Computed values

crystal  symmetry  case  theory  remark  result
aluminum nitride  #186  I1-type BSF on (0001), under 3% compressive strain along the plane's normal, counting the work against that constant stress  PBEsol on r2SCAN geometries  not checked against measurements  fault energy 153 mJ/m²
Pt (111), bare  -  reaction Ru(tmm)(CO)3 → Ru(tmm)(CO)2* + CO* (Ru(tmm)(CO)3 = tricarbonyl(trimethylenemethane)ruthenium) at a full inhibitor layer of (dimethylamino)trimethylsilane (bound by SiMe3(NMe2) → SiC5H14N* + ½ H2; 1.8 per nm²), 1.67 nm² cell  rev-vdW-DF2//r2SCAN+rVV10  not checked against measurements; the inhibitors move aside, over an unknown barrier  reaction energy (from the separated reactants to the adsorbed products) -1.50 eV
the aqueous cleavage of the B-O bond of B(OH)2-OSi(OH)3 (a cluster model of borosilicate glass) by NH3  -  3 further explicit waters, etchant at 1 mol/L, associative path  ωB97M-V/SMD//B3LYP-D4  this method missed its lab check  Gibbs energy barrier at 25 °C (largest rise from the reactants or any minimum reached first) 97.3 kJ/mol; log10 of the Eyring rate per bond in s⁻¹ (25 °C, 1 mol/L of etchant) -4.2; log10 of the second-order Eyring rate constant per bond in L mol⁻¹ s⁻¹ (25 °C, dilute limit) -4.2
2H-tungsten diselenide  -  Ni interstitial (Ni(i))  hybrid DFT (HSE06)  a lower state may be missing; this method missed its lab check on levels  emission width at 300 K (electron capture at charge +1) 0.23 eV
aluminum  #225  bound vacancy–boron pair, B next to 5 Al  RPBE on rescaled r2SCAN geometries  not checked against measurements  binding energy of interstitial B to the vacancy (positive if they attract, without zero-point energy) 0.09 eV; binding energy of interstitial B to the vacancy (positive if they attract, with zero-point energy from r2SCAN) 0.10 eV
gas-phase encounter complex of Si(OCH3)3(CH2CH2CH3) and SiH(OSiH3)3 leading to SiH(OCH3)2(CH2CH2CH3) and Si(OCH3)(OSiH3)3  -  singlet; second reactant: a molecular model of a hydride; surface modeled: silica  r2SCAN-D4//ωB97X-D3(BJ)  not checked against measurements  enthalpy at 298 K relative to the separated reactants -32.3 kJ/mol
tetragonal rutile tin dioxide  -  W-for-Sn substitution (WSn)  DD-RSH-CAM  a further charge may be stable  highest stable charge 2 e; lowest stable charge 0.00 e
reaction cyclo[CH2CH2CH2CHCHCH]* → chd* + H* on Si-terminated TiSi(210) (axes b < c < a)  -  chd: 1,3-cyclohexadiene  r2SCAN+rVV10//rev-vdW-DF2  the same calculation in rev-vdW-DF2 missed its lab check  activation barrier from the adsorbed reactant 0.88 eV
bulk crystalline ScF3  Pm-3m  etch reaction ScF3(s) + 2 NH3(g) → ScF3(NH3)2(g)  r2SCAN+rVV10  -  overall reaction energy per atom removed 1.17 eV
the (-111) twin boundary in β-Ga2O3  -  -  DFT (r2SCAN)  not checked against measurements  work of separation to the crystal's plain, relaxed faces 1.96 J/m²; work of cleaving the perfect crystal on the boundary's planes 3.08 J/m²
silicon  -  substitutional Tc atom (TcSi), charge +1, spin 1, about Td symmetry  r2SCAN on HSE06 geometries  not fully relaxed  net spin on all the Si atoms 0.26 electrons; net spin on all the Tc atoms 1.75 electrons
Ge–H bond scission by OH⁻(aq) in the GeH(GeH3)2-H cluster model of germanium  -  3 further explicit waters, etchant at 1 mol/L, direct path with no adduct  LC-ωPBE-D3(BJ)/SMD//B3LYP-D4  this method missed its lab check; no saddle was found, so a constrained structure stands in for it  Gibbs energy of the first transition state relative to the separated reactants (Ge-O forms and Ge-H breaks, 25 °C) 126.7 kJ/mol
bare monoclinic HfO2(-111)  -  C atom (bonded to 3 H and N; one of 4 alike) of intact adsorbed Hf(NEtMe)4, coverage 0.76 per nm²  HSE06 ΔSCF on r2SCAN+rVV10 geometries  not checked against measurements  core-level C 1s binding-energy shift (relative to C bonded to 3 H and N in gaseous Hf(NEtMe)4) -0.68 eV
regular Hf-O bond near the interface of amorphous HfO2 on monolayer MoS2  -  2.1 Å into the amorphous HfO2 from interface 1, total charge 0, reaction: Hf-O + H2 → Hf-H + H-O  HSE06+D3(BJ)  one path at one site in one model; not checked against measurements  energy of the initial state relative to the neutral site alone and H2 in the gas 0.31 eV; energy of the transition state relative to the neutral site alone and H2 in the gas 0.96 eV; energy of the final state relative to the neutral site alone and H2 in the gas 0.72 eV
CH3NCH2(ads) → CH3NCH(ads) + H(ads) on Al-terminated RuAl(100)  -  -  RPBE//rev-vdW-DF2  not checked against measurements  reaction energy (each species adsorbed separately) -0.02 eV
gas-phase dissociation Hguan⁺ → CH3CHNHC(N(CH3)2)NCH(CH3)2⁺ + CH3  -  parent molecule: N,N'-diisopropyl-N'',N''-dimethylguanidine  ωB97M-V//ωB97X-D3(BJ)  not checked against measurements  dissociation energy at 0 K 1.82 eV